Computed values

We ran DFT (PBEsol) on InGaSb2 (P3m1) and found that its lowest Γ-point phonon frequency excluding acoustic modes (imaginary reported as negative) is 31.50 cm-1.

We ran PET-OMat-S (machine-learned potential) on Ti₅Zn₂ (C2/m) and found that its lowest Γ-point phonon frequency excluding acoustic modes (imaginary reported as negative) is 119.4 cm-1.